## wurtzite GaN, Ca(Ga) center, charge 0, spin 1/2, about Cs symmetry, nucleus: Ga with 4 N at 1.94 to 1.96 Å, 3.4 Å from the atom with the most spin, mean of 2 alike
PBEsol on HSE06 geometries results
remark: the isotropic part lacks core polarization
⁶⁹Ga isotropic hyperfine coupling: -9.72 MHz
dipolar hyperfine coupling T(⁶⁹Ga) (A∥ = A_iso + 2T): 0.35 MHz

## shorted capacitor of wurtzite Al0.67Sc0.33N (0001) on Mo(110) and under Ti-ended TiN(111), 8 cation planes thick, ordered alloy with zigzag chains of the rarer cation, bcc Mo and rock-salt TiN strained to fit the film, abrupt single-domain model, polarized away from the top interface, planes counted from the interface that the polarization points away from
r2SCAN+rVV10 results
remark: not checked against measurements; the top electrode is strained by up to 5.6%
DOS at the Fermi level in cation layer 1: 0.059 per eV per cation
DOS at the Fermi level in cation layer 2: 0.0069 per eV per cation
DOS at the Fermi level in cation layer 3: 0.00079 per eV per cation
DOS at the Fermi level in cation layer 4: 0.00011 per eV per cation
DOS at the Fermi level in cation layer 5: 0.00028 per eV per cation
DOS at the Fermi level in cation layer 6: 0.0013 per eV per cation

## Cu(hfac)(cod) adsorbed on Al/Cu-terminated θ-CuAl2(101), cod: 1,5-cyclooctadiene, hfac: hexafluoroacetylacetonate
detailed balance with unit sticking on optB88-vdW//rev-vdW-DF2 results
remark: the same calculation in rev-vdW-DF2 missed its lab check on binding energies
log10(k_d/s⁻¹) for desorption at 200 °C: -9.2
log10(k_d/s⁻¹) for desorption at 300 °C: -4.2
log10(k_d/s⁻¹) for desorption at 400 °C: -0.8

## cleavage of CH3CH2CH2* into CH3CH2CH* + H* on a D0₂₃ ZrAl3(110) slab terminated by Al
optB88-vdW//rev-vdW-DF2 results
remark: not checked against measurements
reaction energy with each species adsorbed separately: -0.14 eV

## amorphous In-Ga-Zn-O (In:Ga:Zn = 1:2:1), O atom (bonded to 2 In and 2 Zn; 3.68 Å from the defect) at an O vacancy holding one H (charge +1; as H on metal; the missing O was bonded to 1 In, 1 Ga and 1 Zn; nearest metals Ga at 1.8 Å, Zn at 2.3 Å, In at 2.6 Å, Ga at 3.2 Å and Zn at 3.3 Å)
HSE06 on r2SCAN geometries results
remark: such values missed their lab check; a learned potential made the glass
¹⁷O quadrupolar coupling constant C_Q: -1.01 MHz

## TaF5* → TaF4* + F* on Ta-precovered, Si-terminated TaSi2(10-12) (17.7 Ta/nm²), in-plane cell area 1.53 nm²
r2SCAN+rVV10//rev-vdW-DF2 results
remark: the same calculation in rev-vdW-DF2 missed its lab check on clean surfaces' barriers; an adsorbed state may be short-lived; the layer has a lower arrangement that the search missed; the surface itself rearranges; a lower path, on which other bonds change too, may exist
reaction barrier measured from the adsorbed reactant: 0.48 eV

## amorphous In-Ga-Zn-O (In:Ga:Zn = 4:1:1), O atom (neighbours Ga at 1.85 Å (which has 4 O), Zn at 2.00 Å (5 O), In at 2.24 Å (5 O); 2.35 Å from the defect) at an O vacancy with one H 4.0 Å away (charge 0; as H on metal; the missing O was bonded to 3 In and 1 Ga; the metals nearest to the vacant site are In at 1.8 Å, In at 1.9 Å, In at 2.5 Å, In at 3.3 Å and In at 3.4 Å)
r2SCAN results
remark: not checked against measurements; a learned potential made the glass; it may ionize in a larger cell; this form is never the stable one in HSE06
¹⁷O a_iso: -59.2 MHz
¹⁷O hyperfine principal value (smallest in magnitude): -47.5 MHz
intermediate-magnitude principal value of the ¹⁷O hyperfine tensor: -47.7 MHz
¹⁷O hyperfine tensor eigenvalue of greatest magnitude: -82.4 MHz

## a single Ni adatom on Ag(110)
transition-state theory on RPBE with r2SCAN+rVV10's prefactor results
remark: the same calculation in r2SCAN+rVV10 missed its lab check on barriers; the adatom is metastable, as it's lower once it enters or rearranges the surface; the prefactor is assumed, and may be tenfold off
rate constant k_ex(25 °C) per path for exchange with a surface atom: 4.1e+08 s⁻¹
rate constant k_ex(100 °C) per path for exchange with a surface atom: 2.4e+09 s⁻¹
rate constant k_ex(250 °C) per path for exchange with a surface atom: 1.7e+10 s⁻¹
rate constant k_ex(400 °C) per path for exchange with a surface atom: 5.3e+10 s⁻¹

## 2H-MoSe2 (space group P63/mmc) with C replacing 2.08% of the Se atoms (6.7×10²⁰ cm⁻³), neutral dopants periodically arranged in the layered bulk, cell fixed to the undoped r2SCAN+rVV10 one, spin-orbit interaction omitted
LAK on r2SCAN+rVV10 geometries results
remark: not checked against measurements; one dopant per cell can't show mixed charge states
number of itinerant carriers in the host bands per dopant: 0.00

## BN, recoil event initiated on the boron sublattice, hexagonal BN structure, atom with 3 N neighbours, 192 atoms at 0 K, lattice from r2SCAN+rVV10, recoil direction [1 -0.49 -0.51 -0.02] (31° from a bond), passing 0.1 Å from the B atom 2.5 Å along the path, one run with a 67.5 eV recoil
r2SCAN molecular dynamics results
PKA kinetic energy at t = 258.15 fs: 0.11 eV

## substitutional Ti at a top-layer Si site of the Si-terminated ZrSi2(021) surface, c shortest, b longest axis (c < a < b)
RPBE on rescaled rev-vdW-DF2 geometries results
remark: the same calculation in rev-vdW-DF2 missed its lab check on pure metals; magnetic, but relaxed without spin
substitution energy E_sub (Ti on the Si site, elemental solid reference states): 1.54 eV
seg. energy (ref. like site at depth 5.6 Å, negative favors this site): 0.46 eV

## splitting of CHCHCHCHCH* into CHCHCH* + C2H2* on the mixed cobalt/silicon-terminated CoSi2(110) surface
optB88-vdW//rev-vdW-DF2 results
remark: the same calculation in rev-vdW-DF2 missed its lab check
reaction barrier measured from the adsorbed reactant: 0.95 eV